Computed values

indium (Cmcm) by r²SCAN -> mean Bader basin volume (In) 26.7 Å³
LiZnF4 (P21/c) by r²SCAN -> mean Bader basin volume (Li) 3.0 Å³, mean Bader basin volume (Zn) 7.4 Å³, mean Bader basin volume (F) 13.4 Å³
La2RuRh4B4 (Fmmm) by r²SCAN -> mean Bader basin volume (La) 19.6 Å³, mean Bader basin volume (Ru) 17.4 Å³, mean Bader basin volume (Rh) 16.0 Å³, mean Bader basin volume (B) 8.9 Å³
Tl2ScSbTe4 (P2/m) by r2SCAN+rVV10 -> mean Bader basin volume (Tl) 31.5 Å³, mean Bader basin volume (Sc) 12.3 Å³, mean Bader basin volume (Sb) 24.8 Å³, mean Bader basin volume (Te) 39.7 Å³
Tl3BS3 (P21/m) by r²SCAN -> mean Bader basin volume (Tl) 30.5 Å³, mean Bader basin volume (B) 4.2 Å³, mean Bader basin volume (S) 28.8 Å³
La6PtAs2Se3 (C2/m) by r2SCAN+rVV10 -> mean Bader basin volume (La) 23.0 Å³, mean Bader basin volume (Pt) 35.4 Å³, mean Bader basin volume (As) 34.3 Å³, mean Bader basin volume (Se) 33.8 Å³
BaZn4Sn12 (Im-3) by r²SCAN -> mean Bader basin volume (Ba) 28.4 Å³, mean Bader basin volume (Zn) 18.2 Å³, mean Bader basin volume (Sn) 29.1 Å³
PbV(PO4)2 (C2/m) by r2SCAN+U -> mean Bader basin volume (Pb) 21.7 Å³, mean Bader basin volume (V) 6.8 Å³, mean Bader basin volume (P) 2.8 Å³, mean Bader basin volume (O) 14.9 Å³
Ca4RhPd2 (R-3m) by r²SCAN -> mean Bader basin volume (Ca) 15.2 Å³, mean Bader basin volume (Rh) 29.4 Å³, mean Bader basin volume (Pd) 39.5 Å³
Pt2Au (I4/mmm) by r²SCAN -> mean Bader basin volume (Pt) 15.9 Å³, mean Bader basin volume (Au) 16.1 Å³
La2CuAu3 (Fmmm) by r²SCAN -> mean Bader basin volume (La) 21.9 Å³, mean Bader basin volume (Cu) 17.6 Å³, mean Bader basin volume (Au) 26.5 Å³
Y3Si2 (P4/mbm) by r²SCAN -> mean Bader basin volume (Y) 19.6 Å³, mean Bader basin volume (Si) 30.3 Å³
LaMg2PtSn (I4mm) by r²SCAN -> mean Bader basin volume (La) 24.2 Å³, mean Bader basin volume (Mg) 7.2 Å³, mean Bader basin volume (Pt) 40.5 Å³, mean Bader basin volume (Sn) 40.5 Å³
C15H12O2 (P21) by r2SCAN+rVV10 -> mean Bader basin volume (C) 10.1 Å³, mean Bader basin volume (H) 6.4 Å³, mean Bader basin volume (O) 16.3 Å³
ZrPd6Si4 (P-6m2) by r²SCAN -> mean Bader basin volume (Zr) 14.8 Å³, mean Bader basin volume (Pd) 16.7 Å³, mean Bader basin volume (Si) 12.2 Å³
HfTe (P-6m2) by r²SCAN -> mean Bader basin volume (Hf) 17.4 Å³, mean Bader basin volume (Te) 29.4 Å³